Calculated properties

When LaYO3 [P21/m] (on the lattice of LaScO3) is calculated with PBEsol, the mean nearest-neighbor separation is 2.146 Å and the average of the 5 shortest interatomic distances from the Y site is 2.146 Å.
We ran PBEsol on Hf4SiGe3 [Pm, #6] and found that its compression modulus is 145 GPa.
Experimentally, unstrained AlSb (zincblende, F-43m) has a smallest direct gap of 2.22 eV (298 K, electroreflectance). We ran r2SCAN on AlSb (+2% [110] uniaxial strain) and found that its computed direct band gap is 1.839 eV.
We ran r2SCAN on CaHgO2 [R-3m, #166] (+3% [11-20] uniaxial strain) and found that its computed E_gap is 2.6 eV.
We ran MACE-MPA-0 (machine-learned potential) on VAl [Cm, #8] and found that its formation energy per atom is -0.2 eV per atom.
We ran r2SCAN on SrFe2O6 [P-31m, #162] (remark: not the ground state) and found that its softest optical mode frequency at q = 0 (negative if unstable) is 124.9 cm⁻¹.
We ran HSE06 on HfRuIrAl [F-43m, #216] (-1% [111] uniaxial strain) and found that its volume is 15 Å3/atom.
When ZrRuSe [F-43m, #216] is calculated with HSE06, the formation energy per atom is -0.9 eV per atom.
We ran PBEsol on Cs3RbAuI2Cl [Pm, #6] and found that its formation energy per atom is -1.4 eV per atom.
We ran SOGGA11 on CaAlAsO [P63mc, #186] and found that its m_h* (harmonic average over directions) is 0.324 m0.
We ran PET-OMat-S (machine-learned potential) on NbAlCo4 [F-43m, #216] and found that its arithmetic mean of the Voigt and Reuss shear moduli is 71.08 GPa, its Hill-averaged Young's modulus is 191.1 GPa, its C11 is 279.5 GPa, its C12 is 167.4 GPa, its C44 is 83.32 GPa and its Poisson's ratio from the Hill-averaged bulk and shear moduli is 0.344.
When BaPdBiO6 [P312, #149] is calculated with r2SCAN+rVV10, the volume is 16 Å3/atom.
We ran PBEsol on BaAgAuF6 [C2, #5] (+6.75% [001]/[010] shear strain) (remark: without LO-TO splitting) and found that its ω_max(Γ) is 588 cm⁻¹.
When LaAg3Si [I4mm, #107] is calculated with PBEsol, the volumetric mass density is 7.946 g cm⁻³, the mean nearest-neighbor separation is 2.644 Å, the length of lattice vector a is 4.369 Å, the length of lattice vector c is 10.74 Å and the average of the 5 shortest interatomic distances from the Si site is 2.505 Å.
When Zr4GaGeC2 [P-6m2, #187] is calculated with PBEsol, the compression modulus is 146 GPa.
We ran r2SCAN on Pt2Ni2Cu3Ru [Fmmm, #69] and found that its average distance from Ru to its 12 nearest neighbors is 2.608 Å.
When RbF2 [I4/mmm, #139] is calculated with PBEsol (remark: doubtful: the average over energy may be far from the value at the Fermi level itself, and can even change the other way), the density of electronic states g(E) within roughly 0.4 eV on either side of the Fermi level is 0.845 states/eV per atom.
When BaCuInSn2 [Imm2, #44] (lattice fixed to that of BaPtInSn2) is calculated with r2SCAN, the λ_ep is 0.392 and the electronic mean free path at T = 300 K is 8.918 nm.
When BaSr5Si2O10 [Fmm2, #42] is calculated with SOGGA11, the computed E_gap is 4.4 eV.
When Lu5ScWO12 [P1, #1] is calculated with PBEsol, the softest optical mode frequency at q = 0 (negative if unstable) is 81.28 cm⁻¹, the ε_∞ (isotropic average) is 4.878 and the orientationally averaged refractive index in the long-wavelength limit is 2.209.
When ZrSnPtS6 [P3m1, #156] (+1.5% [1-100]/[0001] shear strain) is calculated with DD-r2SCANH, the computed E_gap is 1.4 eV.
When Sn2GeSi2 [R-3m] is calculated with TPSS (remark: doubtful: it includes the strain energy of another functional's geometry), the formation energy per atom is 0.2 eV per atom.
We ran PBEsol on K2CdSiS4 [I-42m, #121] (remark: without LO-TO splitting) and found that its ω_max(Γ) is 489 cm⁻¹.
We ran r2SCAN on MgPdGa [I4mm, #107] and found that its volume is 16 Å3/atom.